| crystal | system | method | remark | defect charge state with EF aligned to the electrode Fermi level [e] |
|---|---|---|---|---|
| interstitial F in amorphous HfO2 and amorphous SiO2 layers between TiN(001) electrodes, with O in excess by 1.7 per nm² | 11.1 Å from the electrode's outer plane at interface 1 (with the amorphous HfO2) and 1.1 Å from the boundary between the oxides, in the amorphous HfO2, 8.6×10¹³ per cm² | LAK | one site in one model; the charge is unsure | -1 |